Formula  Space group  System  Functional  Remark  Formation energy [eV]
hexagonal B<sub>3</sub>Ir  P-6m2  neutral vacancy on the boron sublattice (V<sub>B</sub>) (4-fold site), 72-atom simulation cell, Ir-rich chemical potentials  PBEsol  doubtful  0.42
CdHg2ZnTe4  P-42m  neutral Zn-on-Hg antisite, 32-atom cell, from the pure elements  MACE-MPA-0 (machine-learned potential)  -  -0.55
trigonal Cd<sub>7</sub>HgSe<sub>8</sub>  P3m1  neutral vacancy on the selenium sublattice (V<sub>Se</sub>) (site 6 of 8), 48 atoms per supercell, pure elements as reference  r2SCAN  -  3.16
tetragonal CoRhScSi<sub>2</sub>  I-4m2  neutral rhodium-on-cobalt antisite defect (Rh<sub>Co</sub>), 25 atoms per supercell, pure elements as reference  PET-OMat-S (machine-learned potential)  -  -0.66
monoclinic Se<sub>8</sub>Sn<sub>2</sub>TaTi  C2/m  neutral interstitial tin (Sn<sub>i</sub>), 24 atoms per supercell, pure elements as reference  HSE06+D3(BJ)  doubtful: it includes the strain energy of another functional's geometry  0.26
orthorhombic Cu<sub>5</sub>PdZn<sub>6</sub>  Cmmm  neutral vacancy on the zinc sublattice (V<sub>Zn</sub>) (next to 6 Cu, 2 Pd and 4 Zn), 36 atoms per supercell, pure elements as reference  r2SCAN+D3(BJ)  -  1.41
monoclinic K<sub>2</sub>Li<sub>2</sub>O<sub>4</sub>Pb  C2/m  neutral interstitial potassium (K<sub>i</sub>), 27 atoms per supercell, pure elements as reference  HSE06  doubtful: it includes the strain energy of another functional's geometry  2.44
tetragonal Fe<sub>4</sub>ScSi<sub>2</sub>  P4<sub>2</sub>/mnm  neutral iron-on-silicon antisite defect (Fe<sub>Si</sub>), 28 atoms per supercell, pure elements as reference  MACE-MPA-0 (machine-learned potential)  -  2.04
PbSnSSe  Pm  neutral S vacancy (next to 1 Pb and 2 Sn), 32-atom cell, from the pure elements  HSE06  doubtful: it includes the strain energy of another functional's geometry  2.21
tetragonal BiIn<sub>2</sub>Pt<sub>9</sub>  P4/mmm  neutral platinum-on-indium antisite defect (Pt<sub>In</sub>), 24 atoms per supercell, pure elements as reference  HSE06  doubtful: it includes the strain energy of another functional's geometry  2.81
Ca5MnSe6  C2/m  neutral Se interstitial, 36-atom cell, from the pure elements  LDA  doubtful: it includes the strain energy of another functional's geometry  0.95
tetragonal Al<sub>2</sub>HfV  P4/mmm  neutral carbon at an interstitial site (C<sub>i</sub>), 32 atoms per supercell, pure elements as reference  PBEsol  -  -0.25
AlGaIn₂N₄  P-42m, no. 111  neutral Al on the Ga site, 32-atom cell, chemical potentials of the pure elements  LDA  doubtful: it includes the strain energy of another functional's geometry  -1.76
trigonal Cd<sub>5</sub>HgS<sub>3</sub>Se<sub>3</sub>  P3m1  neutral cadmium-on-mercury antisite defect (Cd<sub>Hg</sub>), 48 atoms per supercell, pure elements as reference  PET-OMAD-S (machine-learned potential)  -  -0.75
monoclinic AlAs<sub>3</sub>In<sub>3</sub>Sb  Pm  neutral indium-on-antimony antisite defect (In<sub>Sb</sub>), 32 atoms per supercell, pure elements as reference  optB88-vdW  doubtful: it includes the strain energy of another functional's geometry  1.32
tetragonal Al<sub>2</sub>FeSc  P4/mmm  neutral vacancy on the iron sublattice (V<sub>Fe</sub>), 32 atoms per supercell, pure elements as reference  PBEsol  -  0.91
LiSr2RuO6  Fm-3m  neutral Sr vacancy, 40-atom cell, from the pure elements  r2SCAN  -  8.55
trigonal C<sub>3</sub>Mo<sub>2</sub>NbW<sub>3</sub>  P3m1  neutral vacancy on the tungsten sublattice (V<sub>W</sub>) (site 3 of 3), 36 atoms per supercell, pure elements as reference  PBEsol  -  2.65
monoclinic AlZn<sub>7</sub>  C2/m  neutral vacancy on the aluminum sublattice (V<sub>Al</sub>), 32-atom simulation cell, Al-rich chemical potentials  r2SCAN  doubtful  0.15
tetragonal AuPd<sub>6</sub>Zn  P4/mmm  neutral vacancy on the palladium sublattice (V<sub>Pd</sub>) (next to 2 Au, 8 Pd and 2 Zn), 32 atoms per supercell, pure elements as reference  r2SCAN  -  1.10
tetragonal B<sub>2</sub>Co<sub>9</sub>Si<sub>4</sub>  I-42m  neutral vacancy on the cobalt sublattice (V<sub>Co</sub>) (4-fold site), 30 atoms per supercell, pure elements as reference  r2SCAN+rVV10  doubtful: it includes the strain energy of another functional's geometry  1.52
CsKAgSb  Ama2  neutral Cu interstitial, 32-atom cell, from the pure elements  MACE-MPA-0+D3(BJ) (machine-learned potential)  -  1.27
triclinic Ge<sub>3</sub>Si<sub>13</sub>  P1  neutral vacancy on the silicon sublattice (V<sub>Si</sub>) (site 3 of 7), 32-atom simulation cell, Si-rich chemical potentials  r2SCAN+SOC  doubtful: it includes the strain energy of another functional's geometry  3.74
triclinic Mo<sub>4</sub>SSe<sub>3</sub>Te<sub>4</sub>  P1  neutral vacancy on the tellurium sublattice (V<sub>Te</sub>) (site 2 of 4), 24 atoms per supercell, pure elements as reference  LDA  doubtful: it includes the strain energy of another functional's geometry  2.68